| Compound | Symmetry | Theory | Crystallographic density Dx [g/cm^3] | Energy above the convex hull of competing phases [meV atom⁻¹] |
|---|---|---|---|---|
| tetragonal Pb15NiS32 | No. 79 | hybrid DFT (HSE06) | 6.09 | 80 |